{"compound": "orthorhombic AuIr3Y2Si4", "space_group": "C222, no. 21", "method": "DFT-HSE06", "density of states within about 0.4 eV of the Fermi level [states/eV per atom]": 0.408}
{"compound": "cubic InNb6Ta", "space_group": "Pm-3, no. 200", "method": "DFT-r2SCAN", "density of states within about 0.4 eV of the Fermi level [states/eV per atom]": 0.934}
{"compound": "trigonal La2Mg6Si3", "space_group": "P31m, no. 157", "system": "neutral missing magnesium atom (VMg) (7-fold site), 66-site supercell", "method": "DFT-r2SCAN", "remark": "doubtful", "density of states within about 0.4 eV of the Fermi level [states/eV per atom]": 0.286}
{"compound": "trigonal Al2GdSi2", "space_group": "P-3m1, no. 164", "system": "neutral silicon antisite on the aluminum site (SiAl), 30-site supercell", "method": "DFT-HSE06", "density of states within about 0.4 eV of the Fermi level [states/eV per atom]": 0.271, "spin polarisation near the Fermi level [%]": 4.38, "net spin moment of the cell [μB]": 43.27, "largest spin moment on one atom [μB]": 7.145}
{"compound": "trigonal Fe6SiGe2", "space_group": "P31m, no. 157", "system": "neutral missing iron atom (VFe) (4-fold site), 27-site supercell", "method": "DFT-PBEsol", "density of states within about 0.4 eV of the Fermi level [states/eV per atom]": 0.777, "spin polarisation near the Fermi level [%]": -57.84, "net spin moment of the cell [μB]": 34.09, "largest spin moment on one atom [μB]": 2.355}
{"compound": "cubic ZnCuAs", "space_group": "F-43m, no. 216", "system": "gallium replacing zinc (GaZn), 1-in-8 replacement", "method": "DFT-HSE06", "density of states within about 0.4 eV of the Fermi level [states/eV per atom]": 0.187}
{"compound": "monoclinic Al5Cu4Ru", "space_group": "Cm, no. 8", "method": "DFT-r2SCAN", "density of states within about 0.4 eV of the Fermi level [states/eV per atom]": 0.305}
{"compound": "monoclinic Sr2N2I", "space_group": "C2/c, no. 15", "system": "oxygen replacing nitrogen (ON), 1-in-12 replacement", "method": "DFT-r2SCAN", "density of states within about 0.4 eV of the Fermi level [states/eV per atom]": 0.366}